Computed values

formula & symmetry & system & method & remark & highest optical phonon frequency at Γ [cm^-1] \\
\hline
HgIn4Sb4Se & R3m & on the lattice of HgIn4As4Se & r2SCAN & without LO-TO splitting & 252 \\